α-cristobalite SiO2(101) with 4.9 single silanols per nm², reaction Ga-O-H* + LaCp3 → Ga-O-La(C5H5)2* + CpH (next cycle's ligand exchange; following O-H* + GaMe3 → O-GaMe2* + CH4 and then O-GaMe2* + H2O → O-GaMe(OH)* + CH4 and then O-GaMe(OH)* + H2O → O-Ga(OH)2* + CH4; the grafted Ga is bonded to one O and one OH of the surface), 1.63 nm² cell by transition-state theory on r2SCAN+rVV10 (remark: this method missed its lab check on barriers; the products lie above the transition state; the reference surface relaxed to a lower form; the starting fragment isn't quite the equation's) -> log10 of the rate constant (s⁻¹) for reaction from the adsorbed state at 100 °C 7.6, log10 of the rate constant (s⁻¹) for reaction from the adsorbed state at 200 °C 8.6, log10 of the rate constant (s⁻¹) for reaction from the adsorbed state at 300 °C 9.3, log10 of the rate constant (s⁻¹) for reaction from the adsorbed state at 400 °C 9.8